{"formula": "MgZn2O3", "sg": "I-4m2", "case": "+1% biaxial strain parallel to (110)", "xc": "DFT (PBEsol)", "energy relative to the unstrained structure [meV atom⁻¹]": 0.652, "mean in-plane normal stress in the tension-positive convention [GPa]": 0.931}
{"formula": "HgB2GeO6", "sg": "R-3", "case": "-2.25% biaxial strain in the (11-20) plane", "xc": "PET-OMAD-S (machine-learned potential)", "energy relative to the unstrained structure [meV atom⁻¹]": 8.057, "mean in-plane normal stress in the tension-positive convention [GPa]": -6.002}
{"formula": "ordered TaW0.8Mo0.2", "sg": "P4/mmm", "case": "uniaxial strain ε = +1.5% along [110]", "xc": "PET-MAD-S 1.6 (machine-learned potential)", "energy relative to the unstrained structure [meV atom⁻¹]": 1.701, "axial stress under uniaxial loading (tensile positive) [GPa]": 2.288}
{"formula": "Ag2HgGeSe4", "sg": "Pmn21", "case": "+2% biaxial strain parallel to (001)", "xc": "DFT (PBEsol)", "energy relative to the unstrained structure [meV atom⁻¹]": 4.916, "mean in-plane normal stress in the tension-positive convention [GPa]": 1.564}
{"formula": "LaPdSi2", "sg": "Cmcm", "case": "+0.75% biaxial strain parallel to (001)", "xc": "HISS+SOC", "energy relative to the unstrained structure [meV atom⁻¹]": 1.208, "mean in-plane normal stress in the tension-positive convention [GPa]": 1.377}
{"formula": "WTi3O8", "sg": "Immm", "case": "-2.4% biaxial strain parallel to (001)", "xc": "DFT (PBEsol)", "remark": "doubtful", "energy relative to the unstrained structure [meV atom⁻¹]": 24.73, "mean in-plane normal stress in the tension-positive convention [GPa]": -15.72}
{"formula": "Sc6MgZnO2", "sg": "Fm-3m", "case": "+1.6% biaxial strain in (110), no Poisson relaxation", "xc": "PET-OMat-S (machine-learned potential)", "energy relative to the unstrained structure [meV atom⁻¹]": 5.983, "mean in-plane normal stress in the tension-positive convention [GPa]": 3.312}
{"formula": "CdZnGeSe4", "sg": "I-4", "case": "-4.5% biaxial strain in the (001) plane", "xc": "r2SCAN meta-GGA", "energy relative to the unstrained structure [meV atom⁻¹]": 28.89, "mean in-plane normal stress in the tension-positive convention [GPa]": -4.218}
{"formula": "Mo2Cr3C2", "sg": "C2/m", "case": "[100] axis strained by +2.4%, remaining dimensions unchanged", "xc": "SevenNet-l3i5 (machine-learned potential)", "energy relative to the unstrained structure [meV atom⁻¹]": 7.479, "axial stress under uniaxial loading (tensile positive) [GPa]": 9.184}
{"formula": "ordered Sn0.2Ge0.8Te", "sg": "Cm", "case": "uniaxial strain ε = +2% along [100]", "xc": "CHGNet 0.3.0 (machine-learned potential)", "remark": "doubtful", "energy relative to the unstrained structure [meV atom⁻¹]": 0.320, "axial stress under uniaxial loading (tensile positive) [GPa]": 0.052}
{"formula": "Mg2Cu3SbO6", "sg": "R-3c", "case": "-1.6% biaxial strain parallel to (10-10)", "xc": "r2SCAN meta-GGA", "energy relative to the unstrained structure [meV atom⁻¹]": 7.173, "mean in-plane normal stress in the tension-positive convention [GPa]": -5.914}
{"formula": "kesterite CZGeS", "sg": "I-4", "case": "uniaxial strain ε = -2% along [110]", "xc": "PET-OMat-S (machine-learned potential)", "energy relative to the unstrained structure [meV atom⁻¹]": 2.312, "axial stress under uniaxial loading (tensile positive) [GPa]": -1.943}
{"formula": "Mg3P2O8", "sg": "Cmce", "case": "-1% biaxial strain parallel to (001)", "xc": "DFT (PBEsol)", "energy relative to the unstrained structure [meV atom⁻¹]": 1.788, "mean in-plane normal stress in the tension-positive convention [GPa]": -2.579}
{"formula": "Sm4SbSe3", "sg": "I4/mmm", "case": "-2% biaxial strain parallel to (001)", "xc": "PET-OMat-S (machine-learned potential)", "energy relative to the unstrained structure [meV atom⁻¹]": 13.14, "mean in-plane normal stress in the tension-positive convention [GPa]": -4.086}
{"formula": "Nb3Ru", "sg": "Cmcm", "case": "+3% biaxial strain in (001), no Poisson relaxation", "xc": "PET-OMAD-S (machine-learned potential)", "energy relative to the unstrained structure [meV atom⁻¹]": 36.57, "mean in-plane normal stress in the tension-positive convention [GPa]": 11.24}
{"formula": "Cu2GaAlSe4", "sg": "Aem2", "case": "+1.2% biaxial strain parallel to (001)", "xc": "DFT (PBEsol)", "energy relative to the unstrained structure [meV atom⁻¹]": 1.435, "mean in-plane normal stress in the tension-positive convention [GPa]": 0.902}